Simulation summary

Ga5N3As2 (#160), on the lattice of Ga5N3P2
functional: r²SCAN
density of states within about 0.2 eV of the Fermi level: 0.046 states/eV per atom

Au3GaSb2 (#139), on the lattice of Au3InSb2
functional: GGA-PBEsol
density of states within about 0.2 eV of the Fermi level: 0.438 states/eV per atom

ordered Nb0.5Ta0.5W2 (#65)
functional: optB88-vdW
density of states within about 0.2 eV of the Fermi level: 0.398 states/eV per atom

Rh2Cu3 (R-3m), +1.5% biaxial strain in the (0001) plane, other dimensions held
functional: SG4
density of states within about 0.2 eV of the Fermi level: 0.896 states/eV per atom
energy relative to the unstrained cell: 8.220 meV/atom
mean in-plane stress, positive in tension: 6.976 GPa

In3NSb2 (I-4m2)
functional: DFT-LDA
density of states within about 0.2 eV of the Fermi level: 0.305 states/eV per atom

Sc3As2S (Immm), -3% biaxial strain in the (100) plane
functional: r²SCAN
remark: doubtful: the average over energy may be far from the value at the Fermi level itself, and can even change the other way
density of states within about 0.2 eV of the Fermi level: 0.284 states/eV per atom

Sc3Sb2Se (#164), on the lattice of Y3Sb2Se
functional: r²SCAN
density of states within about 0.2 eV of the Fermi level: 0.495 states/eV per atom
Drude plasma energy (mean over directions): 3.221 eV
Drude plasma energy (in the basal plane): 3.281 eV
Drude plasma energy (along c): 3.097 eV
resistivity times mean free path, ρλ (mean over directions): 23.53 10⁻¹⁶ Ω m²
resistivity times mean free path, ρλ (in the basal plane): 22.69 10⁻¹⁶ Ω m²

rhodium (#166)
functional: vdW-DF3-opt1
density of states within about 0.2 eV of the Fermi level: 1.527 states/eV per atom
mean Fermi velocity: 4.011 10⁵ m/s

ReAg8 (I4/mmm)
functional: DFT-LDA
density of states within about 0.2 eV of the Fermi level: 0.676 states/eV per atom
spin polarisation near the Fermi level: -10.68 %
largest spin moment on one atom: 1.247 μB

Pt2SSeTe2 (R3m)
functional: GGA-PBEsol
density of states within about 0.2 eV of the Fermi level: 0.660 states/eV per atom

Ca2Ni3As (R-3m)
functional: TM
density of states within about 0.2 eV of the Fermi level: 0.556 states/eV per atom

ZrCoNiSi2 (#119)
functional: PBEsol+SOC
density of states within about 0.2 eV of the Fermi level: 0.668 states/eV per atom
largest spin moment on one atom: 0.475 μB
largest orbital moment on one atom, in size: 0.030 μB